First-principles data

1. Ge₇Pb in I-42m: DFT-PBEsol elastic constant C33 94.22 GPa, elastic constant C44 46.45 GPa, Poisson's ratio (Hill average) 0.238, longitudinal speed of sound in a polycrystal 4.253 km/s, transverse speed of sound in a polycrystal 2.494 km/s, elastic Debye temperature 282.3 K
2. Al₄Cu₂Rh in Cmmm: DFT-PBEsol formation energy -0.50 eV per atom
3. Cd₂MgSTe₂ in P3m1: DFT-HSE06 theoretical smallest direct gap 1.578 eV, hole mass (harmonic mean over directions) 0.297 m_e
4. Al₂BCHf₄ in P-3m1: PET-MAD-S 1.6 (machine-learned potential) (remark: without LO-TO splitting) highest zone-center phonon 591 cm⁻¹